With r2SCAN, we obtain for the (100) facet of NaNb₃O₆ in Immm, no. 71 a workfunction of 3.70 eV.

Calculations on ScAgAl₂ in Pnma, no. 62 with r2SCAN yield a density ρ of 4.79 g cm⁻³, an E_hull (compound itself excluded from the hull) of 20 meV per atom, a cohesive energy (E_coh) of 3.90 eV atom⁻¹ and a DOS at the Fermi level of 0.13 per eV per atom.

With r2SCAN+DMFT at 1300 K with U = 1 eV and J = 0.1 eV, paramagnetic, with an assumed rate for phonons, we obtain for NaRuO2 in C2/m (u: 1.0, j: 0.1, double counting: following, bands: r2scan, kelvin: 1300) (remark: with mostly assumed scattering) a paramagnetic ρ_DMFT(1300 K) of 561 μΩ cm and a paramagnetic DMFT Seebeck coefficient at 1300 K of 41.5 μV K⁻¹.

Calculations on Mn₂Co₃Ga in Cmmm, no. 65 with r2SCAN yield a bulk elastic modulus of 165 GPa.

With r2SCANh, we obtain for chalcopyrite AgAlSe₂ in I4̄2d, no. 122 a high-frequency dielectric constant of 5.76, a lowest optical phonon frequency at Γ of 30 cm⁻¹ and a highest Γ-point phonon frequency including LO–TO splitting of 396 cm⁻¹.

In experiments on NiO (Fm-3m), the density is 6.898 g/cm³ (bunsenite, mineral, specific gravity) and the cohesive energy is 4.8 eV per atom. Calculations on bunsenite (NiO) with r2SCAN yield a density ρ of 6.88 g cm⁻³, an E_hull (compound itself excluded from the hull) of -60 meV per atom and a cohesive energy (E_coh) of 4.91 eV atom⁻¹.

With r2SCAN, we obtain for Fe₇Ni₂ in C2/m, no. 12 a maximum atomic magnetic moment μ_max of 2.98 μ_B, a net magnetization of 2.37 T, a Fermi-level spin polarization magnitude of 65 % and an energy of the lowest non-ferromagnetic order relative to the ferromagnetic state of 133 meV per magnetic atom.

Calculations on AgCuCdSiS₄ in I4̄, no. 82 with Boltzmann equation in r2SCAN yield a proportion of the phonon thermal conductivity due to interband tunnelling at 300 K in r2SCAN of 7.70 %, a ratio of maximum to minimum directional lattice thermal conductivity at 300 K from the Boltzmann transport equation with the r2SCAN functional of 1.39, a smallest principal value of the lattice thermal conductivity tensor at 300 K from the Boltzmann transport equation with r²SCAN of 1.28 W/m-K, a mean relative phonon linewidth at 300 K (r2SCAN) of 4.1 % and a directionally averaged lattice thermal conductivity κ_L at 300 K from the r2SCAN phonon BTE of 1.62 W/m-K.